DFT results

With r2SCAN with HSE06's shift, we obtain for amorphous Zn$_{0.57}$In$_{0.43}$O$_{1.215}$ (remark: a learned potential made the glass) a refractive index at 633 nm of 2.178.